compound	theory	result
the reaction Ru(MeCp)2* + O* → Ru(cyclo[C(CH2)CHCHCHCH])(MeCp)* + OH* on Ru(0001)	rev-vdW-DF2	C-H bond length in the transition state (breaking bond) 1.40 angstrom; H-O bond length in the transition state (forming bond) 1.38 angstrom; magnitude of the imaginary frequency at the transition state in the rigid-slab approximation 1406 cm-1; Bader charge on the adsorbate in the transition state (net) -0.73 e; ZPE(TS) − ZPE(reactant state) -0.15 eV
surface reaction cyclo[CH₂CH₂CH₂CH₂CH](ads) → cyclo[CH₂CH₂CH₂CHCH](ads) + H(ads) on Ir(111)	rev-vdW-DF2	C-H bond length in the transition state (breaking bond) 1.46 angstrom; magnitude of the imaginary frequency at the transition state in the rigid-slab approximation 636 cm-1; Bader charge on the adsorbate in the transition state (net) 0.05 e; ZPE(TS) − ZPE(reactant state) -0.10 eV
CH₂CCH* → CHCCH* + H* on Mo(111)	rev-vdW-DF2	C-H bond length in the transition state (breaking bond) 1.54 angstrom; magnitude of the imaginary frequency at the transition state in the rigid-slab approximation 918 cm-1; Bader charge on the adsorbate in the transition state (net) -1.75 e; ZPE(TS) − ZPE(reactant state) -0.14 eV
Rh(CH₂CHCH₂)(CO)₂* → Rh(CH₂CHCH)(CO)₂* + H* on Rh(211)	rev-vdW-DF2	C-H bond length in the transition state (breaking bond) 1.64 angstrom; magnitude of the imaginary frequency at the transition state in the rigid-slab approximation 792 cm-1; Bader charge on the adsorbate in the transition state (net) -0.36 e; ZPE(TS) − ZPE(reactant state) -0.11 eV